Relaxed structures from a DFT study of the ligand transfer F* + HCOOH → HCOO* + HF, which hands HCOO to a top Hf atom (originally bonded to 6 F) on HfF4(100)

They can include metastable forms and reference structures, such as a clean host or a free molecule. Learned potentials proposed many of the starting structures, and made any amorphous part.

A slab (CF128H2Hf32O2), relaxed in r2SCAN+rVV10 with the first 54 atoms held:
165
Lattice="12.5099 0 0 -3.1301 12.1119 0 0 0 30" pbc="T T F"
F 6.862 3.337 6
F -0.847 4.198 6.009
F -0.958 9.393 6
F 3.844 10.254 6.009
F 12.185 1.041 6.611
F 3.534 3.062 6.595
F 4.365 7.097 6.611
F 8.224 9.118 6.595
F 9.27 5.714 6.898
F 1.45 11.769 6.898
F 7.005 0.626 7.086
F -0.815 6.682 7.086
F 9.272 3.13 7.294
F 1.452 9.186 7.294
Hf 7.364 2.529 7.61
Hf 10.753 4.718 7.566
Hf -0.456 8.585 7.61
Hf 2.933 10.774 7.566
F 1.586 2.205 8.095
F 6.276 8.261 8.095
F 4.196 5.037 8.199
F 8.885 11.093 8.199
F 5.468 2.561 8.308
F 10.158 8.617 8.308
F 11.482 2.902 8.389
F 3.661 8.958 8.389
Hf -0.117 1.059 8.47
Hf 3.429 3.119 8.461
Hf 4.573 7.115 8.47
Hf 8.118 9.175 8.461
F 7.421 4.031 8.985
F -0.319 5.206 9.028
F -0.399 10.087 8.985
F 4.371 11.262 9.028
F 1.973 4.347 9.243
F 6.662 10.404 9.243
F 10.512 0.708 9.254
F 3.602 1.217 9.28
F 8.157 1.512 9.276
F 6.129 6.044 9.302
F 2.691 6.764 9.254
F 8.292 7.274 9.28
F 0.337 7.568 9.277
F -1.691 12.1 9.302
F 9.638 5.04 9.384
F 1.818 11.096 9.384
F 0.243 1.979 10.409
F 4.248 3.604 10.396
Hf 7.881 5.522 10.368
Hf 1.084 5.927 10.354
F 4.932 8.034 10.409
F 8.938 9.661 10.396
Hf 0.06 11.578 10.368
Hf 5.774 11.983 10.354
F 7.161 0.31 11.428
F 0.609 4.203 11.45
F 6.288 4.6 11.406
F 2.78 5.402 11.414
F -0.669 6.359 11.403
F -1.54 10.659 11.412
F 7.468 11.459 11.416
F 4.668 0.403 11.496
F 2.29 0.923 11.517
F 9.432 1.511 11.522
F 8.667 3.91 11.465
F 9.353 6.437 11.51
F 6.98 6.983 11.517
F 1.618 7.566 11.522
F 0.832 9.975 11.468
F 5.299 10.261 11.453
Hf 0.917 2.274 12.335
Hf 4.387 4.431 12.31
F 4.691 6.452 12.344
Hf 5.603 8.329 12.332
Hf 9.073 10.484 12.314
F 0.004 0.39 12.352
F 2.787 3.084 12.36
F 7.467 9.146 12.369
F 5.169 2.575 12.738
F 11.423 2.564 12.72
F 3.603 8.634 12.704
F 9.854 8.625 12.73
Hf 5.948 0.713 13.113
F 7.552 2.057 13.131
Hf 9.431 2.866 13.129
F 10.351 4.749 13.089
Hf 10.663 6.767 13.107
F -0.268 8.13 13.071
Hf 1.612 8.925 13.134
F 2.501 10.812 13.052
F 0.903 3.62 13.925
F 5.711 4.776 13.903
F -0.194 5.795 13.93
F 5.567 9.676 13.937
F -2.121 10.812 13.921
F 4.015 0.507 13.986
F 9.718 0.96 14.021
F 1.622 1.221 14.024
F 8.099 4.203 13.991
F 3.183 4.911 13.97
F 8.732 6.594 13.999
F 1.922 7.055 14.039
F 6.31 7.287 14.027
F 0.262 10.22 14.049
F 7.859 10.965 13.983
F 4.425 11.821 13.98
F -1.708 7.513 15.031
F 2.382 9.284 15.045
F 6.038 1.463 15.055
F 10.169 3.169 15.056
Hf 1.446 5.269 15.088
Hf 7.172 5.699 15.081
Hf 6.098 11.32 15.077
Hf -0.675 11.74 15.094
F 2.3 3.655 16.048
F 7.011 9.707 16.024
F 0.661 0.01 16.112
F 8.281 0.785 16.136
F 6.749 3.894 16.128
F -0.185 4.418 16.128
F 5.395 5.99 16.135
F 8.92 5.193 16.186
F 0.512 6.82 16.181
F -1.111 9.998 16.214
F 4.539 10.459 16.231
F 1.092 11.279 16.203
F 2.827 1.165 16.417
F 2.812 6.064 16.423
F 7.53 7.197 16.419
F 7.424 12.094 16.484
Hf 6.843 2.022 16.956
Hf 10.463 4.101 16.979
Hf -0.938 8.061 16.971
F 9.555 8.436 17.049
Hf 2.628 10.161 17.005
F 4.854 2.479 17.147
F 11.501 2.267 17.171
F 3.497 8.288 17.207
F 8.766 2.889 17.25
F 10.897 6.113 17.338
F 0.928 8.985 17.259
F 6.195 0.104 17.373
Hf 12.019 0.419 17.843
Hf 4.294 6.477 17.842
Hf 7.646 8.819 17.831
Hf 2.812 2.66 17.887
F 5.789 7.879 18.044
F 9.007 10.543 18.109
F 3.691 4.52 18.165
F 1.304 1.087 18.395
F 1.265 3.627 18.461
F 6.602 10.229 18.608
O 5.965 5.375 18.747
F -1.011 8.24 18.837
F 6.868 2.32 18.861
F 10.447 4.046 18.854
F 2.66 10.159 18.877
F 8.144 7.777 19.341
F 11.134 0.696 19.469
F 3.581 2.041 19.493
F 3.629 6.835 19.568
H 7.142 3.659 19.796
C 6.472 5.424 19.878
O 7.156 4.461 20.383
H 6.374 6.293 20.53

A slab (CF128H2Hf32O2), relaxed in r2SCAN+rVV10 with the first 54 atoms held:
165
Lattice="12.5099 0 0 -3.1301 12.1119 0 0 0 30" pbc="T T F"
F 6.862 3.337 6
F -0.847 4.198 6.009
F -0.958 9.393 6
F 3.844 10.254 6.009
F 12.185 1.041 6.611
F 3.534 3.062 6.595
F 4.365 7.097 6.611
F 8.224 9.118 6.595
F 9.27 5.714 6.898
F 1.45 11.769 6.898
F 7.005 0.626 7.086
F -0.815 6.682 7.086
F 9.272 3.13 7.294
F 1.452 9.186 7.294
Hf 7.364 2.529 7.61
Hf 10.753 4.718 7.566
Hf -0.456 8.585 7.61
Hf 2.933 10.774 7.566
F 1.586 2.205 8.095
F 6.276 8.261 8.095
F 4.196 5.037 8.199
F 8.885 11.093 8.199
F 5.468 2.561 8.308
F 10.158 8.617 8.308
F 11.482 2.902 8.389
F 3.661 8.958 8.389
Hf -0.117 1.059 8.47
Hf 3.429 3.119 8.461
Hf 4.573 7.115 8.47
Hf 8.118 9.175 8.461
F 7.421 4.031 8.985
F -0.319 5.206 9.028
F -0.399 10.087 8.985
F 4.371 11.262 9.028
F 1.973 4.347 9.243
F 6.662 10.404 9.243
F 10.512 0.708 9.254
F 3.602 1.217 9.28
F 8.157 1.512 9.276
F 6.129 6.044 9.302
F 2.691 6.764 9.254
F 8.292 7.274 9.28
F 0.337 7.568 9.277
F -1.691 12.1 9.302
F 9.638 5.04 9.384
F 1.818 11.096 9.384
F 0.243 1.979 10.409
F 4.248 3.604 10.396
Hf 7.881 5.522 10.368
Hf 1.084 5.927 10.354
F 4.932 8.034 10.409
F 8.938 9.661 10.396
Hf 0.06 11.578 10.368
Hf 5.774 11.983 10.354
F 7.155 0.301 11.414
F 0.607 4.203 11.45
F 6.283 4.604 11.402
F 2.778 5.403 11.418
F -0.661 6.36 11.415
F -1.536 10.658 11.416
F 7.472 11.457 11.407
F 4.668 0.395 11.496
F 2.293 0.926 11.517
F 9.437 1.503 11.534
F 8.653 3.908 11.467
F 9.356 6.447 11.5
F 6.98 6.987 11.514
F 1.618 7.569 11.52
F 0.838 9.975 11.473
F 5.304 10.26 11.456
F 0.008 0.39 12.342
Hf 0.918 2.276 12.334
Hf 4.385 4.432 12.311
F 4.689 6.453 12.349
Hf 5.603 8.33 12.333
Hf 9.073 10.485 12.312
F 2.783 3.089 12.361
F 7.473 9.146 12.381
F 5.161 2.572 12.732
F 11.425 2.558 12.718
F 3.602 8.635 12.712
F 9.861 8.627 12.733
F 10.345 4.748 13.044
Hf 5.952 0.712 13.103
F 7.548 2.066 13.093
Hf 9.434 2.871 13.128
Hf 10.659 6.764 13.111
F -0.263 8.113 13.094
Hf 1.61 8.92 13.139
F 2.501 10.81 13.084
F 0.9 3.626 13.93
F 5.73 4.768 13.89
F 5.574 9.67 13.943
F -2.14 10.818 13.931
F 4.458 11.826 13.944
F 4.011 0.513 13.983
F 1.617 1.225 14.026
F 8.116 4.167 14.045
F 3.195 4.901 13.986
F -0.228 5.777 13.977
F 8.722 6.571 13.979
F 1.92 7.025 14.026
F 6.315 7.286 14.019
F 0.247 10.224 14.032
F 7.837 11.008 13.961
F 9.702 1.017 14.08
F 6.058 1.453 15.028
F 10.267 3.242 15.042
F -1.732 7.511 15.039
Hf 1.448 5.261 15.104
Hf 7.163 5.699 15.084
F 2.351 9.247 15.058
Hf 6.094 11.321 15.083
Hf -0.674 11.745 15.092
F 2.312 3.633 16.042
F 7.048 9.741 16.016
F 0.664 0.027 16.126
F 5.367 6.023 16.093
F 8.258 0.7 16.176
F 6.724 3.926 16.158
F -0.15 4.405 16.195
F 8.929 5.229 16.173
F 0.522 6.846 16.167
F -1.125 9.997 16.207
F 4.526 10.404 16.21
F 1.086 11.26 16.185
F 2.833 1.15 16.427
F 7.519 7.213 16.404
F 10.575 0.04 16.47
F 2.797 6.022 16.48
Hf 6.845 2.014 16.951
Hf 10.437 4.124 16.962
Hf -0.934 8.068 16.968
Hf 2.622 10.154 17.01
F 4.852 2.451 17.106
F 8.78 2.851 17.084
F 9.552 8.412 17.066
F 3.44 8.253 17.246
F -1.574 6.106 17.339
F 0.909 9.003 17.288
F 6.169 0.086 17.355
F 11.436 2.335 17.376
Hf 4.335 6.479 17.836
Hf 7.65 8.834 17.828
Hf 12.019 0.42 17.856
Hf 2.857 2.672 17.883
F 5.764 7.959 17.977
F 9.044 10.546 18.086
F 3.853 4.494 18.157
F 1.279 1.179 18.368
F 1.388 3.734 18.504
O 6.186 5.529 18.648
F 6.639 10.286 18.577
F 6.903 2.316 18.811
F 9.961 4.242 18.816
F -1.017 8.221 18.837
F 2.679 10.156 18.882
F 8.104 7.802 19.353
F 11.238 0.619 19.545
F 3.594 1.992 19.478
H 8.26 4.655 19.538
F 3.775 6.759 19.616
C 6.505 5.379 19.836
O 7.622 4.895 20.246
H 5.833 5.655 20.652

A slab (CF128H2Hf32O2), relaxed in r2SCAN+rVV10 with the first 54 atoms held:
165
Lattice="12.5099 0 0 -3.1301 12.1119 0 0 0 30" pbc="T T F"
F 6.862 3.337 6
F -0.847 4.198 6.009
F -0.958 9.393 6
F 3.844 10.254 6.009
F 12.185 1.041 6.611
F 3.534 3.062 6.595
F 4.365 7.097 6.611
F 8.224 9.118 6.595
F 9.27 5.714 6.898
F 1.45 11.769 6.898
F 7.005 0.626 7.086
F -0.815 6.682 7.086
F 9.272 3.13 7.294
F 1.452 9.186 7.294
Hf 7.364 2.529 7.61
Hf 10.753 4.718 7.566
Hf -0.456 8.585 7.61
Hf 2.933 10.774 7.566
F 1.586 2.205 8.095
F 6.276 8.261 8.095
F 4.196 5.037 8.199
F 8.885 11.093 8.199
F 5.468 2.561 8.308
F 10.158 8.617 8.308
F 11.482 2.902 8.389
F 3.661 8.958 8.389
Hf -0.117 1.059 8.47
Hf 3.429 3.119 8.461
Hf 4.573 7.115 8.47
Hf 8.118 9.175 8.461
F 7.421 4.031 8.985
F -0.319 5.206 9.028
F -0.399 10.087 8.985
F 4.371 11.262 9.028
F 1.973 4.347 9.243
F 6.662 10.404 9.243
F 10.512 0.708 9.254
F 3.602 1.217 9.28
F 8.157 1.512 9.276
F 6.129 6.044 9.302
F 2.691 6.764 9.254
F 8.292 7.274 9.28
F 0.337 7.568 9.277
F -1.691 12.1 9.302
F 9.638 5.04 9.384
F 1.818 11.096 9.384
F 0.243 1.979 10.409
F 4.248 3.604 10.396
Hf 7.881 5.522 10.368
Hf 1.084 5.927 10.354
F 4.932 8.034 10.409
F 8.938 9.661 10.396
Hf 0.06 11.578 10.368
Hf 5.774 11.983 10.354
F 7.158 0.312 11.417
F 6.288 4.6 11.422
F 2.78 5.403 11.413
F -0.669 6.36 11.408
F -1.537 10.65 11.408
F 7.468 11.456 11.412
F 4.67 0.402 11.496
F 2.287 0.912 11.522
F 9.431 1.509 11.524
F 8.662 3.909 11.457
F 0.607 4.206 11.451
F 9.349 6.445 11.508
F 6.977 6.977 11.527
F 1.618 7.576 11.507
F 0.84 9.982 11.475
F 5.301 10.258 11.454
F 0.002 0.389 12.343
Hf 0.914 2.273 12.332
F 2.783 3.077 12.338
Hf 4.386 4.428 12.312
Hf 5.603 8.325 12.337
Hf 9.074 10.483 12.307
F 4.689 6.449 12.35
F 7.47 9.139 12.371
F 11.421 2.57 12.712
F 3.603 8.638 12.701
F 9.851 8.626 12.734
F 5.165 2.579 12.758
Hf 5.956 0.711 13.113
F 7.549 2.069 13.124
Hf 9.428 2.873 13.126
F 10.342 4.754 13.068
Hf 10.656 6.769 13.109
F -0.27 8.127 13.068
Hf 1.611 8.922 13.129
F 2.503 10.813 13.085
F 0.9 3.617 13.927
F -0.218 5.791 13.945
F 5.581 9.664 13.939
F -2.117 10.814 13.915
F 4.476 11.825 13.925
F 3.997 0.511 13.966
F 9.736 0.986 14.03
F 1.605 1.224 14.027
F 8.088 4.216 13.991
F 5.682 4.788 13.952
F 3.17 4.876 13.952
F 8.726 6.588 14.01
F 1.914 7.037 13.993
F 7.865 10.977 13.966
F 6.28 7.269 14.06
F 0.264 10.209 14.057
F 10.175 3.204 15.046
F -1.712 7.532 15.034
F 6.058 1.395 15.051
Hf 1.446 5.27 15.073
Hf 7.165 5.694 15.106
F 2.384 9.254 15.05
Hf 6.114 11.324 15.068
Hf -0.673 11.744 15.082
F 7.038 9.733 16.017
F 8.306 0.772 16.138
F 2.275 3.673 16.089
F 6.775 3.869 16.137
F -0.167 4.431 16.148
F -2.456 12.105 16.123
F 8.899 5.194 16.213
F 0.537 6.833 16.161
F -1.102 10.005 16.223
F 4.533 10.466 16.181
F 1.099 11.301 16.182
F 5.45 5.938 16.34
F 2.903 6.079 16.272
F 2.819 1.171 16.405
F 7.567 7.241 16.386
F 10.574 0.009 16.463
Hf 6.882 2.005 16.983
Hf 10.47 4.107 16.974
Hf -0.914 8.063 16.959
Hf 2.631 10.189 16.978
F 11.526 2.283 17.121
F 4.87 2.426 17.08
F 9.598 8.456 17.13
F 3.579 8.344 17.217
F 0.941 9.007 17.223
F 8.814 2.883 17.281
F 10.896 6.121 17.299
F 6.209 0.075 17.371
Hf 12.022 0.449 17.825
Hf 2.905 2.664 17.874
Hf 4.188 6.524 17.877
Hf 7.63 8.81 17.85
F 3.946 4.496 18.082
F 5.856 7.715 18.097
F 8.939 10.577 18.125
F 1.281 1.221 18.36
F 6.482 10.184 18.533
F 1.52 3.776 18.62
O 2.187 6.64 18.721
F 6.848 2.228 18.843
F 10.616 4.057 18.845
F -0.849 8.092 18.846
F 2.644 10.118 18.858
F 11.125 0.744 19.441
F 3.655 1.95 19.445
F 8.236 7.973 19.426
C 1.671 6.259 19.788
F 4.606 6.316 19.765
H 0.587 6.254 19.899
H 3.293 5.938 20.651
O 2.317 5.873 20.83

A slab (CF127HHf32O2), relaxed in r2SCAN+rVV10 with the first 54 atoms held:
163
Lattice="12.5099 0 0 -3.1301 12.1119 0 0 0 30" pbc="T T F"
F 6.862 3.337 6
F -0.847 4.198 6.009
F -0.958 9.393 6
F 3.844 10.254 6.009
F 12.185 1.041 6.611
F 3.534 3.062 6.595
F 4.365 7.097 6.611
F 8.224 9.118 6.595
F 9.27 5.714 6.898
F 1.45 11.769 6.898
F 7.005 0.626 7.086
F -0.815 6.682 7.086
F 9.272 3.13 7.294
F 1.452 9.186 7.294
Hf 7.364 2.529 7.61
Hf 10.753 4.718 7.566
Hf -0.456 8.585 7.61
Hf 2.933 10.774 7.566
F 1.586 2.205 8.095
F 6.276 8.261 8.095
F 4.196 5.037 8.199
F 8.885 11.093 8.199
F 5.468 2.561 8.308
F 10.158 8.617 8.308
F 11.482 2.902 8.389
F 3.661 8.958 8.389
Hf -0.117 1.059 8.47
Hf 3.429 3.119 8.461
Hf 4.573 7.115 8.47
Hf 8.118 9.175 8.461
F 7.421 4.031 8.985
F -0.319 5.206 9.028
F -0.399 10.087 8.985
F 4.371 11.262 9.028
F 1.973 4.347 9.243
F 6.662 10.404 9.243
F 10.512 0.708 9.254
F 3.602 1.217 9.28
F 8.157 1.512 9.276
F 6.129 6.044 9.302
F 2.691 6.764 9.254
F 8.292 7.274 9.28
F 0.337 7.568 9.277
F -1.691 12.1 9.302
F 9.638 5.04 9.384
F 1.818 11.096 9.384
F 0.243 1.979 10.409
F 4.248 3.604 10.396
Hf 7.881 5.522 10.368
Hf 1.084 5.927 10.354
F 4.932 8.034 10.409
F 8.938 9.661 10.396
Hf 0.06 11.578 10.368
Hf 5.774 11.983 10.354
F 7.167 0.288 11.443
F 6.287 4.601 11.403
F 2.781 5.405 11.413
F -0.669 6.367 11.398
F -1.54 10.66 11.414
F 7.468 11.458 11.411
F 4.666 0.394 11.508
F 2.292 0.925 11.516
F 9.443 1.512 11.517
F 8.666 3.916 11.47
F 0.606 4.206 11.451
F 9.36 6.444 11.496
F 6.981 6.983 11.52
F 1.611 7.57 11.523
F 0.834 9.974 11.473
F 5.306 10.254 11.45
F 0.004 0.391 12.345
Hf 0.919 2.274 12.33
Hf 4.39 4.432 12.307
F 4.693 6.453 12.349
Hf 5.602 8.33 12.335
Hf 9.066 10.486 12.315
F 2.786 3.088 12.354
F 7.468 9.144 12.38
F 5.164 2.576 12.729
F 11.427 2.561 12.721
F 3.599 8.635 12.71
F 9.855 8.627 12.733
Hf 5.946 0.72 13.128
F 7.553 2.051 13.096
Hf 9.435 2.857 13.13
F 10.343 4.749 13.089
Hf 10.661 6.766 13.096
F -0.27 8.131 13.091
Hf 1.61 8.93 13.14
F 2.498 10.81 13.077
F 0.912 3.617 13.926
F 5.726 4.774 13.901
F -0.191 5.79 13.905
F 5.55 9.687 13.936
F -2.133 10.818 13.92
F 4.021 0.512 14.01
F 9.682 0.954 14.032
F 1.621 1.221 14.02
F 8.101 4.169 14.011
F 3.189 4.91 13.963
F 8.713 6.585 13.957
F 1.924 7.052 14.018
F 6.309 7.293 14.036
F 0.259 10.229 14.048
F 7.839 10.985 13.972
F 4.392 11.824 14.038
F 6.051 1.529 15.038
F 10.198 3.153 15.045
F -1.735 7.475 15.035
Hf 1.44 5.277 15.065
Hf 7.201 5.694 15.07
F 2.37 9.256 15.087
Hf 6.081 11.314 15.102
Hf -0.688 11.743 15.095
F 7.033 9.697 15.98
F 0.671 0.013 16.121
F 2.321 3.701 16.055
F -0.175 4.424 16.114
F 8.978 5.206 16.13
F 5.355 6.01 16.082
F 8.284 0.75 16.193
F 6.761 3.963 16.186
F 0.509 6.829 16.162
F -1.152 9.972 16.183
F 1.031 11.263 16.222
F 4.518 10.382 16.274
F 2.828 1.192 16.408
F 2.829 6.131 16.353
F 7.54 7.163 16.425
F 7.445 12.085 16.475
Hf 6.852 2.048 16.981
Hf 10.478 4.094 16.974
Hf -0.953 8.051 16.968
Hf 2.582 10.187 17.033
F 11.524 2.257 17.144
F 4.848 2.555 17.15
F 9.539 8.409 17.076
F 8.78 2.907 17.231
F 6.141 0.107 17.263
F 0.881 8.997 17.264
F 10.915 6.103 17.356
F 3.315 8.263 17.534
Hf 4.335 6.501 17.728
Hf 12.023 0.424 17.849
F 5.719 8.008 17.799
Hf 7.635 8.845 17.812
Hf 2.82 2.684 17.881
F 9.024 10.544 18.105
F 3.66 4.616 18.169
F 1.31 1.115 18.391
F 1.278 3.661 18.454
F 6.6 10.292 18.535
O 6.061 5.555 18.714
F 10.526 4.011 18.845
F -1.019 8.228 18.836
F 6.868 2.136 18.85
F 2.508 10.31 18.901
F 7.976 7.855 19.385
F 11.136 0.696 19.472
F 3.589 2.117 19.501
C 5.603 5.937 19.826
O 4.496 6.578 19.839
H 6.133 5.733 20.76

A slab (CF128H2Hf32O2), relaxed in r2SCAN+rVV10 with the first 54 atoms held:
165
Lattice="12.5099 0 0 -3.1301 12.1119 0 0 0 30" pbc="T T F"
F 6.862 3.337 6
F -0.847 4.198 6.009
F -0.958 9.393 6
F 3.844 10.254 6.009
F 12.185 1.041 6.611
F 3.534 3.062 6.595
F 4.365 7.097 6.611
F 8.224 9.118 6.595
F 9.27 5.714 6.898
F 1.45 11.769 6.898
F 7.005 0.626 7.086
F -0.815 6.682 7.086
F 9.272 3.13 7.294
F 1.452 9.186 7.294
Hf 7.364 2.529 7.61
Hf 10.753 4.718 7.566
Hf -0.456 8.585 7.61
Hf 2.933 10.774 7.566
F 1.586 2.205 8.095
F 6.276 8.261 8.095
F 4.196 5.037 8.199
F 8.885 11.093 8.199
F 5.468 2.561 8.308
F 10.158 8.617 8.308
F 11.482 2.902 8.389
F 3.661 8.958 8.389
Hf -0.117 1.059 8.47
Hf 3.429 3.119 8.461
Hf 4.573 7.115 8.47
Hf 8.118 9.175 8.461
F 7.421 4.031 8.985
F -0.319 5.206 9.028
F -0.399 10.087 8.985
F 4.371 11.262 9.028
F 1.973 4.347 9.243
F 6.662 10.404 9.243
F 10.512 0.708 9.254
F 3.602 1.217 9.28
F 8.157 1.512 9.276
F 6.129 6.044 9.302
F 2.691 6.764 9.254
F 8.292 7.274 9.28
F 0.337 7.568 9.277
F -1.691 12.1 9.302
F 9.638 5.04 9.384
F 1.818 11.096 9.384
F 0.243 1.979 10.409
F 4.248 3.604 10.396
Hf 7.881 5.522 10.368
Hf 1.084 5.927 10.354
F 4.932 8.034 10.409
F 8.938 9.661 10.396
Hf 0.06 11.578 10.368
Hf 5.774 11.983 10.354
F 7.16 0.305 11.422
F 0.609 4.203 11.449
F 6.287 4.602 11.404
F 2.78 5.401 11.415
F -0.667 6.36 11.407
F -1.54 10.66 11.413
F 7.468 11.458 11.418
F 4.665 0.4 11.495
F 2.289 0.924 11.517
F 9.436 1.51 11.522
F 8.664 3.913 11.47
F 9.355 6.44 11.507
F 6.98 6.985 11.514
F 1.62 7.565 11.522
F 0.832 9.971 11.465
F 5.302 10.26 11.458
Hf 0.917 2.275 12.334
Hf 4.387 4.431 12.31
F 4.693 6.451 12.346
Hf 5.604 8.328 12.334
Hf 9.072 10.484 12.314
F 0.002 0.39 12.351
F 2.787 3.085 12.363
F 7.469 9.146 12.373
F 5.171 2.573 12.727
F 11.424 2.564 12.716
F 3.605 8.634 12.712
F 9.855 8.625 12.731
Hf 5.95 0.714 13.111
F 7.556 2.054 13.112
Hf 9.433 2.866 13.13
F 10.346 4.749 13.083
Hf 10.661 6.766 13.108
F -0.266 8.125 13.079
Hf 1.611 8.926 13.131
F 2.502 10.812 13.051
F 0.901 3.623 13.925
F 5.718 4.766 13.901
F -0.203 5.793 13.94
F -2.129 10.814 13.921
F 4.015 0.512 13.985
F 9.717 0.964 14.031
F 1.619 1.223 14.023
F 8.101 4.18 14.02
F 3.186 4.913 13.973
F 8.728 6.582 13.993
F 1.925 7.051 14.039
F 6.315 7.283 14.023
F 5.577 9.67 13.951
F 0.255 10.228 14.032
F 7.854 10.965 13.991
F 4.434 11.817 13.974
F 6.052 1.469 15.036
F -1.719 7.515 15.032
F 2.365 9.288 15.041
F 10.198 3.175 15.05
Hf 1.446 5.268 15.088
Hf 7.169 5.695 15.085
Hf 6.096 11.323 15.083
Hf -0.676 11.742 15.088
F 2.309 3.647 16.035
F 0.661 0.011 16.111
F 8.282 0.768 16.145
F -0.171 4.419 16.143
F 5.376 6.006 16.109
F 7.019 9.72 16.061
F 6.743 3.924 16.17
F 8.929 5.201 16.184
F 0.515 6.835 16.172
F -1.122 9.992 16.201
F 4.54 10.445 16.233
F 1.079 11.276 16.197
F 2.819 1.159 16.415
F 7.522 7.193 16.419
F 2.797 6.037 16.452
F 7.424 12.101 16.499
Hf 6.848 2.025 16.963
Hf 10.464 4.103 16.977
Hf -0.938 8.064 16.967
Hf 2.62 10.165 17.002
F 4.844 2.464 17.092
F 9.547 8.422 17.057
F 11.507 2.275 17.196
F 8.781 2.884 17.228
F 3.444 8.276 17.181
F 10.905 6.116 17.335
F 0.91 9 17.272
F 6.186 0.097 17.354
Hf 12.033 0.422 17.845
Hf 4.294 6.497 17.827
Hf 7.642 8.814 17.832
Hf 2.843 2.672 17.871
F 5.74 7.98 17.954
F 9.018 10.539 18.087
F 3.805 4.505 18.152
F 1.307 1.132 18.388
F 1.34 3.694 18.467
F 6.665 10.196 18.719
F 6.82 2.328 18.829
O 6.065 5.633 18.751
F -1.03 8.239 18.835
F 10.429 4.075 18.854
F 2.674 10.155 18.874
F 8.148 7.66 19.303
F 11.186 0.671 19.494
F 3.612 2.057 19.481
F 3.574 6.821 19.534
C 6.391 5.041 19.788
H 7.906 6.111 20.014
H 5.793 4.241 20.229
O 7.475 5.317 20.424

A slab (CF128H2Hf32O2), relaxed in r2SCAN+rVV10 with the first 54 atoms held:
165
Lattice="12.5099 0 0 -3.1301 12.1119 0 0 0 30" pbc="T T F"
F 6.862 3.337 6
F -0.847 4.198 6.009
F -0.958 9.393 6
F 3.844 10.254 6.009
F 12.185 1.041 6.611
F 3.534 3.062 6.595
F 4.365 7.097 6.611
F 8.224 9.118 6.595
F 9.27 5.714 6.898
F 1.45 11.769 6.898
F 7.005 0.626 7.086
F -0.815 6.682 7.086
F 9.272 3.13 7.294
F 1.452 9.186 7.294
Hf 7.364 2.529 7.61
Hf 10.753 4.718 7.566
Hf -0.456 8.585 7.61
Hf 2.933 10.774 7.566
F 1.586 2.205 8.095
F 6.276 8.261 8.095
F 4.196 5.037 8.199
F 8.885 11.093 8.199
F 5.468 2.561 8.308
F 10.158 8.617 8.308
F 11.482 2.902 8.389
F 3.661 8.958 8.389
Hf -0.117 1.059 8.47
Hf 3.429 3.119 8.461
Hf 4.573 7.115 8.47
Hf 8.118 9.175 8.461
F 7.421 4.031 8.985
F -0.319 5.206 9.028
F -0.399 10.087 8.985
F 4.371 11.262 9.028
F 1.973 4.347 9.243
F 6.662 10.404 9.243
F 10.512 0.708 9.254
F 3.602 1.217 9.28
F 8.157 1.512 9.276
F 6.129 6.044 9.302
F 2.691 6.764 9.254
F 8.292 7.274 9.28
F 0.337 7.568 9.277
F -1.691 12.1 9.302
F 9.638 5.04 9.384
F 1.818 11.096 9.384
F 0.243 1.979 10.409
F 4.248 3.604 10.396
Hf 7.881 5.522 10.368
Hf 1.084 5.927 10.354
F 4.932 8.034 10.409
F 8.938 9.661 10.396
Hf 0.06 11.578 10.368
Hf 5.774 11.983 10.354
F 7.162 0.303 11.429
F 0.608 4.204 11.45
F 6.286 4.601 11.403
F 2.78 5.402 11.415
F -0.668 6.361 11.403
F -1.539 10.66 11.413
F 7.468 11.458 11.415
F 4.667 0.398 11.498
F 2.29 0.925 11.517
F 9.436 1.51 11.523
F 8.664 3.912 11.467
F 9.355 6.442 11.504
F 6.98 6.984 11.516
F 1.618 7.566 11.523
F 0.834 9.973 11.47
F 5.302 10.259 11.454
F 0.003 0.39 12.347
Hf 0.918 2.274 12.333
Hf 4.388 4.432 12.31
F 4.691 6.452 12.346
Hf 5.603 8.329 12.333
Hf 9.07 10.485 12.314
F 2.786 3.087 12.362
F 7.469 9.146 12.373
F 5.167 2.574 12.732
F 11.425 2.562 12.718
F 3.603 8.634 12.71
F 9.856 8.626 12.731
Hf 5.949 0.715 13.116
F 7.553 2.057 13.116
Hf 9.433 2.864 13.13
F 10.349 4.749 13.08
Hf 10.662 6.766 13.104
F -0.266 8.126 13.079
Hf 1.611 8.926 13.136
F 2.5 10.811 13.065
F 0.903 3.621 13.926
F 5.719 4.773 13.898
F -0.198 5.792 13.932
F 5.567 9.676 13.942
F -2.128 10.815 13.921
F 4.01 0.509 13.986
F 9.71 0.966 14.036
F 1.616 1.223 14.023
F 8.104 4.189 14.006
F 3.186 4.912 13.973
F 8.727 6.587 13.985
F 1.925 7.05 14.037
F 6.315 7.287 14.024
F 0.257 10.222 14.044
F 7.851 10.973 13.982
F 4.426 11.82 13.986
F 6.043 1.469 15.042
F 10.196 3.177 15.049
F -1.718 7.504 15.032
Hf 1.443 5.268 15.084
Hf 7.179 5.697 15.078
F 2.372 9.274 15.058
Hf 6.092 11.319 15.088
Hf -0.68 11.742 15.09
F 2.311 3.659 16.043
F 7.015 9.712 16.027
F 0.662 0.012 16.116
F 6.744 3.924 16.148
F -0.172 4.418 16.14
F 5.364 6.017 16.094
F 8.278 0.761 16.161
F 8.938 5.205 16.171
F 0.516 6.832 16.172
F -1.126 9.992 16.201
F 4.531 10.428 16.24
F 1.072 11.274 16.201
F 2.823 1.166 16.413
F 2.805 6.055 16.438
F 7.524 7.192 16.415
F 7.43 12.098 16.489
Hf 6.846 2.033 16.969
Hf 10.464 4.104 16.976
Hf -0.941 8.062 16.967
Hf 2.612 10.174 17.009
F 4.843 2.492 17.112
F 9.549 8.425 17.051
F 11.501 2.275 17.194
F 8.776 2.893 17.222
F 6.173 0.1 17.342
F 10.909 6.113 17.339
F 3.427 8.27 17.276
F 0.908 8.998 17.271
Hf 12.024 0.421 17.847
Hf 4.319 6.486 17.796
Hf 7.65 8.824 17.832
Hf 2.836 2.67 17.877
F 5.756 7.94 17.966
F 9.026 10.542 18.103
F 3.771 4.532 18.171
F 1.299 1.136 18.381
F 1.332 3.693 18.473
O 6.103 5.497 18.635
F 6.629 10.241 18.623
F 6.84 2.288 18.837
F -1.024 8.238 18.834
F 10.419 4.067 18.854
F 2.638 10.185 18.883
F 8.093 7.747 19.331
F 11.183 0.685 19.496
F 3.589 2.037 19.484
F 3.814 6.779 19.635
C 6.501 5.304 19.792
H 7.446 4.791 19.974
H 5.034 6.118 20.637
O 5.88 5.659 20.865
